Calculated properties

| compound | symmetry | theory | energy separation of the spin-split valence bands [meV] | linear-in-k valence-band spin-splitting parameter [eV Å] | spin-splitting energy ΔE (CB) [meV] | CB spin-splitting coefficient α [eV Å] |
|---|---|---|---|---|---|---|
| Rb3BP2 | C2/c | r2SCAN + spin-orbit coupling | 0.00 | 0.00 | 0.00 | 0.00 |
| Cd₄PbO₅ | #87 | r2SCAN + spin-orbit coupling | 0.00 | 0.00 | 0.00 | 0.00 |